Relaxed structures from a DFT study of Si on Al's site next to a vacancy of Al in AlAs (F-43m)

They can include metastable forms, forms that only their symmetry keeps from distorting, and reference structures, such as a clean host or a free molecule. Many lattices were held, and may come from another functional. Learned potentials proposed many of the starting structures, and made any amorphous part.

A supercell with the defect (106 Al, 108 As and 1 Si atoms, charge -2), relaxed in r2SCAN:
215
Lattice="0 0 17.0359 0 17.0361 0 -17.0361 0 0" pbc="T T T"
Al -5.639 0.001 0.004
Al -8.515 2.83 0
Al -0.005 5.647 0.009
Al -11.368 5.669 0.005
Al -14.203 8.52 0.003
Al -8.518 8.518 0.001
Al -2.83 8.521 0.001
Al -17.032 11.399 -0.001
Al -11.362 11.366 0
Al -5.669 11.363 0.008
Al -8.508 14.198 0.008
Al -11.391 17.006 0
Al -14.309 2.759 0.091
Al -2.77 14.272 0.091
As -15.756 1.285 1.303
As -1.289 15.739 1.287
As -9.958 1.417 1.402
As -4.222 1.414 1.416
As -12.785 4.235 1.393
As -1.413 4.223 1.417
As -7.095 4.254 1.42
As -15.618 7.093 1.417
As -9.94 7.098 1.416
As -4.252 7.096 1.421
As -12.784 9.948 1.421
As -7.099 9.935 1.42
As -1.413 9.951 1.415
As -15.626 12.837 1.398
As -9.942 12.784 1.423
As -4.255 12.782 1.413
As -12.814 15.631 1.429
As -7.09 15.622 1.418
Al -8.523 0 2.827
Al -14.276 0.096 2.779
Al -16.954 2.769 2.773
Al -11.374 2.838 2.838
Al -5.65 2.818 2.818
Al -14.198 5.657 2.831
Al -8.516 5.674 2.836
Al -2.815 5.654 2.819
Al -11.364 8.521 2.836
Al -5.671 8.517 2.838
Al 0.002 8.522 2.833
Al -14.218 11.4 2.808
Al -8.517 11.363 2.839
Al -2.837 11.373 2.84
Al -11.379 14.218 2.825
Al -5.662 14.2 2.841
Al -0.09 14.276 2.771
Al -2.757 16.957 2.76
As -1.413 1.415 4.224
As -15.612 9.952 4.247
As -15.625 15.626 4.223
As -4.247 15.629 4.249
As -12.781 1.416 4.258
As -7.096 1.421 4.25
As -15.623 4.256 4.255
As -9.941 4.258 4.256
As -4.249 4.253 4.254
As -12.779 7.094 4.254
As -7.096 7.097 4.259
As -1.418 7.097 4.255
As -9.94 9.941 4.259
As -4.257 9.941 4.259
As -12.785 12.788 4.253
As -7.095 12.78 4.26
As -1.41 12.783 4.256
As -9.941 15.62 4.255
Al -0.001 0.002 5.643
Al -11.363 0.011 5.671
Al -14.197 2.843 5.665
Al -8.513 2.838 5.671
Al -2.814 2.818 5.654
Al -17.027 5.674 5.673
Al -11.358 5.68 5.676
Al -5.667 5.672 5.671
Al -14.2 8.523 5.671
Al -8.516 8.521 5.676
Al -2.834 8.518 5.675
Al -11.366 11.368 5.671
Al -5.675 11.36 5.679
Al -0.006 11.366 5.671
Al -14.221 14.223 5.65
Al -8.517 14.203 5.674
Al -2.838 14.2 5.665
Al -5.666 17.032 5.67
As -15.62 1.419 7.09
As -9.933 1.421 7.099
As -4.246 1.421 7.099
As -12.777 4.262 7.097
As -7.094 4.259 7.097
As -1.416 4.255 7.097
As -15.614 7.099 7.105
As -9.936 7.102 7.099
As -4.255 7.097 7.099
As -12.779 9.945 7.101
As -7.098 9.939 7.102
As -1.415 9.938 7.102
As -15.613 12.784 7.093
As -9.94 12.782 7.098
As -4.257 12.78 7.099
As -12.781 15.617 7.091
As -7.098 15.621 7.102
As -1.415 15.622 7.092
Al -14.201 0.003 8.507
Al -8.517 0.005 8.522
Al -2.823 0 8.526
Al -17.032 2.831 8.519
Al -11.354 2.846 8.512
Al -5.667 2.838 8.518
Al -14.198 5.668 8.528
Al -8.513 5.681 8.517
Al -2.833 5.674 8.52
Al -17.034 8.519 8.522
Al -11.359 8.521 8.518
Al -5.673 8.52 8.52
Al -14.201 11.371 8.523
Al -8.516 11.363 8.519
Al -2.835 11.363 8.52
Al -11.364 14.204 8.515
Al -5.671 14.203 8.52
Al -0.005 14.199 8.511
As -12.776 1.424 9.931
As -7.095 1.419 9.937
As -9.936 4.263 9.939
As -4.252 4.257 9.946
As -12.778 7.1 9.941
As -7.096 7.102 9.94
As -1.413 7.097 9.943
As -15.617 9.941 9.941
As -9.936 9.94 9.94
As -4.255 9.94 9.943
As -7.096 12.781 9.942
As -1.42 12.784 9.944
As -15.617 15.621 9.934
As -9.943 15.619 9.945
As -4.252 15.619 9.944
As -1.399 1.416 9.961
As -15.613 4.239 9.959
As -12.777 12.792 9.953
Al -11.351 0.026 11.355
Al -5.667 0.009 11.367
Al -14.185 2.816 11.386
Al -8.507 2.845 11.358
Al -2.834 2.836 11.379
Al -11.357 5.68 11.362
Al -5.671 5.68 11.362
Al -0.002 5.668 11.373
Al -14.199 8.519 11.365
Al -8.515 8.521 11.363
Al -2.832 8.52 11.367
Al -17.034 11.365 11.365
Al -11.359 11.36 11.362
Al -5.668 11.367 11.369
Al -14.222 14.201 11.37
Al -8.512 14.204 11.367
Al -2.823 14.216 11.381
Al -17.032 17.006 11.395
As -15.583 1.376 12.85
As -9.928 1.423 12.78
As -4.253 1.413 12.786
As -1.388 4.231 12.791
As -12.78 4.265 12.785
As -7.092 4.261 12.78
As -15.615 7.096 12.784
As -9.938 7.099 12.782
As -4.248 7.092 12.783
As -12.777 9.944 12.78
As -7.097 9.944 12.783
As -1.417 9.946 12.787
As -15.625 12.784 12.788
As -9.951 12.792 12.779
As -4.25 12.786 12.788
As -7.089 15.616 12.784
As -1.426 15.629 12.815
As -12.796 15.661 12.8
Al -8.504 0.002 14.205
Al -11.383 2.815 14.189
Al -5.66 2.841 14.201
Al -14.22 5.66 14.223
Al -8.524 5.667 14.202
Al -2.826 5.654 14.203
Al -11.362 8.519 14.202
Al -5.667 8.52 14.204
Al 0.001 8.519 14.207
Al -14.199 11.367 14.202
Al -8.52 11.37 14.204
Al -2.805 11.397 14.221
Al -11.367 14.201 14.225
Al -5.648 14.221 14.224
Al -16.959 14.282 14.241
Si -14.235 16.962 14.238
Al -2.774 0.091 14.281
Al -0.086 2.755 14.317
As -12.847 1.376 15.586
As -7.087 1.418 15.622
As -15.623 4.23 15.626
As -9.955 4.237 15.616
As -4.248 4.251 15.628
As -12.781 7.096 15.617
As -7.101 7.096 15.618
As -1.414 7.092 15.621
As -15.619 9.946 15.622
As -9.938 9.941 15.619
As -4.244 9.95 15.615
As -12.786 12.785 15.627
As -7.091 12.783 15.616
As -1.397 12.836 15.627
As -9.931 15.619 15.621
As -4.222 15.623 15.626
As -15.673 15.811 15.672
As -1.296 1.276 15.764
Al -2.765 2.765 16.96
Al -5.667 5.671 17.031
Al -14.24 14.284 16.961
